DFT results

Crystal, Symmetry, Case, Method, Remark, ΔE_sub [eV]
bismuth tantalate, P-1, "Ge at the Bi position (site 2 of 2), substitution level 1/4", r²SCAN, -, 1.49
ordered TaWS3.5Te0.5, P3m1, "vanadium at the W position (next to 3 S and 3 Te), substitution level 1/8", rVV10, -, -0.44
Sr5Pd2In, Fmmm, "Ca substituting for Sr (3-fold site), 1 in 20", HSE, -, -0.02
BaPt2Al2, Cmme, "Hg at the Al position (4-fold site), substitution level 1/12", GGA-PBEsol, -, 0.85
PbSnTe2, Amm2, "Al at the Sn position, substitution level 1/6", optB88-vdW, -, 0.32
HgP2, Cm, "As at the P position (site 2 of 2), substitution level 1/24", MACE-MPA-0+D3(BJ) (machine-learned potential), -, 0.06
D019 MoIr3, -, "Mn at the Ir position, substitution level 1/18", r2SCAN+rVV10, -, 0.39
T′-phase lanthanum cuprate, -, "Si at the O position (6-fold site), substitution level 1/20", GGA-PBEsol, doubtful: the cell's symmetry or starting geometry may have kept it from a lower structure, 3.18
HfSn2S2Se4, P3m1, "P at the S position (next to 3 Hf), substitution level 1/8", r2SCAN+D3(BJ), -, 2.79
cubic titanium(IV) sulfide, -, "Hf at the Ti position, substitution level 1/16", r2SCAN+D3(BJ)-ATM+SOC, -, -0.77
tantalum metal, Im-3m, "substitutional Co, substitution level 1/32", GGA-PBEsol, doubtful, -0.03
trigonal dititanium carbide, R-3m, "P at the C position, substitution level 1/12", r2SCAN+D3(BJ), doubtful: it includes the strain energy of another functional's geometry, 0.69